Crystal	Space group	Case	Method	Remark	Result	measured
freestanding (111)-oriented monoclinic ZrO₂ (P21/c) thin film with a thickness of 5 cation layers	-	exchange of one O for 2 F on both faces, 4 per face per 49 Å² cell	LDA on r2SCAN+rVV10 geometries	not checked against measurements	surface energy γ (mean of both faces, relative to the crystal and free HF and H2O at 0 K) -0.9 J m⁻²; total energy referenced to the monoclinic (P21/c) bulk crystal and isolated HF and H₂O at T = 0 K -272.0 meV per cation; E(products) − E(reactants) per O replaced by 2 F when the clean slab reacts with HF and liberates H₂O -1.851 eV; magnitude of the vacuum-level offset between the two faces 0.00 eV	-
freestanding (1̄11)-oriented monoclinic Hf₀.₅Zr₀.₅O₂ (P21/c) thin film with a thickness of 5 cation layers	-	alternating planes of hafnium and zirconium, uptake of 3 NH₃ per 44 Å² cell on each face	PBEsol on r2SCAN+rVV10 geometries	not checked against measurements	surface energy γ (mean of both faces, relative to the crystal and free NH3 at 0 K) 0.2 J m⁻²; excess energy over the bulk monoclinic (P21/c) polymorph and free NH₃ molecules at 0 K 46.4 meV per cation; adsorption energy per NH₃ relative to the bare film (negative if favorable) -0.876 eV	-
free-standing HfO₂ slab (parent phase: polar orthorhombic Pca21, orientation: (001), cation layers: 3)	-	polar along c, F⁻ addition (positive face) paired with O-to-F exchange (negative face), 1 of each per cell, in-plane area 26 Å²	PBEsol on r2SCAN+rVV10 geometries	not checked against measurements	surface energy γ (mean of both faces, relative to the crystal and free HF and H2O at 0 K) 1.1 J m⁻²; total energy referenced to the monoclinic (P21/c) bulk crystal and isolated HF and H₂O at T = 0 K 657.8 meV per cation; parent-crystal ΔE vs. bulk monoclinic (P21/c) 60.0 meV per cation; reaction energy ΔEr of the bare film with HF, releasing H₂O, per pair of charges placed on the faces (negative if exothermic) -3.954 eV; vacuum-level shift on going from the negatively to the positively polarised face -1.27 eV	-
CoSi2	Fm-3m	(331) surface, outer planes as cut: Co/Si/Si/Co at depths of 0.0/0.3/0.9/1.2 Å	optB88-vdW//rev-vdW-DF2	not checked against measurements	surface energy γ (at mid-range chemical potentials) 2.2 J m⁻²	-
freestanding (100) film of cubic-phase CeO₂ (fluorite, space group Fm-3m) with a thickness of 6 cation layers	-	with 1 adsorbed H₂O per face in a 29 Å² surface unit cell	PBEsol on r2SCAN+rVV10 geometries	the same calculation in r2SCAN+rVV10 missed its lab check	surface energy γ (mean of both faces, relative to the crystal and free H2O at 0 K) 0.8 J m⁻²; adsorption energy per H₂O relative to the bare film (negative if favorable) -1.627 eV	-
freestanding Ga₂O₃ membrane with (010) faces and 7 cation layers, taken from the β polymorph (C2/m)	-	Miller indices referred to a 12.2 × 3.0 × 5.8 Å cell, clean surface	r2SCAN on r2SCAN+rVV10 geometries	not checked against measurements; it may have no barrier to the lower form; only metastable	surface energy γ (mean of both faces) 1.7 J m⁻²; energy relative to the bulk β (C2/m) phase 526.4 meV per cation; magnitude of the vacuum-level offset between the two faces 0.20 eV	-
Pb	Fm-3m	(332) surface, unreconstructed, vicinal to (111)	r2SCAN+rVV10 on rescaled PBEsol geometries	not checked against measurements	surface energy γ 0.5 J m⁻²	Pb (Fm-3m): mean surface energy 0.56 J/m² (generally measured just below the melting point)
cubic Al	Fm3̄m, #225	(5 1̄ 1) facet, vicinal to (100), no surface reconstruction	DFT-PBEsol	not checked against measurements	surface energy γ 1.1 J m⁻²	-
cubic Rh	Fm3̄m, #225	(221) surface, vicinal to (111), no surface reconstruction	LDA on rescaled PBEsol geometries	not checked against measurements	surface energy γ 2.9 J m⁻²	-
free-standing (01-11) film of 6 cation layers cut from hexagonal (P-3m1) La2O3	-	indexing cell 3.9 × 3.9 × 6.1 Å, surface cell 2×1, HCl coverage per face: 3 per 55 Å²	PBEsol on r2SCAN+rVV10 geometries	not checked against measurements	surface energy γ (mean of both faces, relative to the crystal and free HCl at 0 K) -0.8 J m⁻²; energy relative to the bulk hexagonal (P-3m1) phase and free HCl at 0 K -228.8 meV per cation; adsorption energy per HCl relative to the bare film (negative if favorable) -1.735 eV	-
freestanding (100)-oriented brookite (Pbca) TiO₂ film 6 cation layers thick	-	Miller indices referred to a 9.2 × 5.4 × 5.1 Å cell, clean surface	PBEsol on r2SCAN+rVV10 geometries	not checked against measurements	surface energy γ (mean of both faces) 1.0 J m⁻²; magnitude of the vacuum-level offset between the two faces 0.00 eV	-
cubic NiAl	Pm3̄m, #221	(5 1̄ 1) facet, unreconstructed, vicinal to Al-ended (100), lowest-energy edge termination in PBEsol at midway chemical potentials, whose least coordinated atom is Al with 7 neighbours, with 1 fewer Al atom per period than the crystal and its terraces would have	LDA on rescaled PBEsol geometries	not checked against measurements	surface energy γ (chemical potentials midway between the pure elements' limits) 2.3 J m⁻²	-